When InLi2Pd (F-43m) is calculated with vdW-DF2, the DOS at EF is 0.408 states/eV per atom and the ⟨vF⟩ is 8.172 10⁵ m/s.
We ran PBE on CaHfO6SrTi (F-43m) and found that its calculated direct gap Eg,dir is 2.498 eV.
We ran PBEsol on InGaPAs (I212121) (-1.5% uniaxial strain along [010], other dimensions held) and found that its average nearest-neighbor distance ⟨dNN⟩ is 2.431 Å, its smallest first-neighbour distance of gallium is 2.372 Å and its distance from gallium to the furthest atom in its first coordination sphere is 2.461 Å.
We ran HSE03 on Pb4SSeTe2 (P2/m) and found that its calculated band gap is 0.9 eV.
When Ba3FeN3 (P63/m) (-3% biaxial strain in the (0001) plane) is calculated with MACE-MPA-0 (machine-learned potential), the V/N is 22 Å^3/atom.
We ran LDA on A15 SnV3 and found that its D(E) averaged from about 0.2 eV below to about 0.2 eV above EF is 1.528 states/eV per atom.
We ran MACE-MPA-0 (machine-learned potential) on Al2NiTi (I4/mmm) (+1.5% uniaxial strain along [001]) and found that its V/N is 14 Å^3/atom.
We ran PET-MAD-S 1.6 (machine-learned potential) on AlBP2 (P3m1) and found that its V/N is 16 Å^3/atom.
We ran Stillinger-Weber (force field) on Zn4SSeTe2 (P-42m) (remark: without LO-TO splitting) and found that its maximum zone-center phonon frequency (no LO-TO splitting) is 407 cm⁻¹.
In the lab, unstrained In2O3 (corundum type, R-3c) shows a band gap of 3.0 eV (approximate). We ran PBE0@PBE on corundum-type indium(III) oxide (+2.25% uniaxial strain along [11-20]) and found that its calculated band gap is 3.2 eV.
We ran TPSS on ordered Hf1.5Zr0.5N (Amm2) and found that its V/N is 16 Å^3/atom.
When GaO3Sc (R-3) (-1.5% uniaxial strain along [11-20]) is calculated with PET-OMat-S (machine-learned potential), the V/N is 11 Å^3/atom.
When Ag2GeSiSr2 (Pmm2) is calculated with PET-OMat-S (machine-learned potential) (remark: doubtful: it relaxed to a cell whose proportions differ from the given one's by over 8%; without LO-TO splitting), the maximum zone-center phonon frequency (no LO-TO splitting) is 252 cm⁻¹.
We ran PET-OMAD-S+D3(BJ) (machine-learned potential) on ordered W0.5Mo0.5S2 (P-6m2) (+2% biaxial strain in the (0001) plane) and found that its V/N is 17 Å^3/atom.
When an atomically thin sheet of tin(IV) selenide (+2.4% uniaxial strain in its plane, at right angles to a shortest lattice vector, other dimensions held) is calculated with r2SCAN, the CBM depth below vacuum is 5.4 eV.
When AlGa2N3 (Immm) is calculated with PBEsol, the electron effective mass is 0.29 m₀.
We ran PET-MAD-S 1.6+D3(BJ) (machine-learned potential) on MgScSe2I (I-4m2) and found that its G_VRH is 15.27 GPa, its aggregate Young's modulus Y (VRH) is 41.17 GPa, its elastic constant C11 is 58.08 GPa, its elastic constant C12 is 27.94 GPa, its elastic constant C13 is 39.49 GPa and its elastic constant C33 is 98.79 GPa.
When Cu7Ni (Fm-3m) (-2.4% biaxial strain in the (001) plane) is calculated with GFN1-xTB (tight binding), the V/N is 13 Å^3/atom.
When Nb3Co3Ge2Si (P-62m) (-1% biaxial strain in the (10-10) plane) is calculated with PBEsol, the unit cell dimension c is 3.630 Å, the ρ is 8.652 g/cm³, the average nearest-neighbor distance ⟨dNN⟩ is 2.426 Å, the smallest first-neighbour distance of cobalt is 2.328 Å, the distance from cobalt to the furthest atom in its first coordination sphere is 2.892 Å and the lattice strain perpendicular to the (10-10) planes is 0.960 %.
We ran PBE+D3(BJ) on B2 AgMg (Pm-3m) (at 8 GPa) and found that its D(E) averaged from about 0.2 eV below to about 0.2 eV above EF is 0.261 states/eV per atom, its ⟨vF⟩ is 12.98 10⁵ m/s, its direction-averaged Drude plasma frequency is 8.809 eV and its (ρλ)_avg over directions is 8.702 10⁻¹⁶ Ω m².
Experiment gives unstrained Ta5Si3 (hexagonal, P63/mcm) a band gap of 0 eV (metallic, no gap). We ran PBE on Mn5Si3-type pentatantalum trisilicide (+1% biaxial strain in the (0001) plane) and found that its calculated band gap is 0.0 eV.
When InO3Sc (R3m) is calculated with GW (G₀W₀@PBEsol), the calculated band gap is 3.5 eV.
When sodium yttrium fluoride (R-3m) (on the lattice of NaInF4) is calculated with HSE06@PBE, the calculated band gap is 9.5 eV.
When α-sodium hydroxide (Cmcm) (-1% uniaxial strain along [100]) is calculated with PBE, the distance from sodium to the furthest atom in its first coordination sphere is 2.437 Å and the mean transverse normal strain is 0.252 %.